| compound | space group | case | theory | result |
|---|---|---|---|---|
| ilmenite-type ZnMnO3 | - | - | r2SCAN+rVV10 | volume per atom 9.6 Å³ per atom |
| La2Pd3NiAl2 | P3m1 | - | LDA | DOS within ~0.2 eV of EF 0.611 states/eV per atom |
| A15 Cr3Ge | - | biaxially strained by -4.5% in the (111) plane, cell otherwise fixed | PBEsol | lowest zone-centre optic mode frequency (negative when imaginary) 184.1 cm^-1 |
| Cu3Y2AlO6 | C2/m | - | MACE-MPA-0 (machine-learned potential) | formation enthalpy -2.33 eV/atom |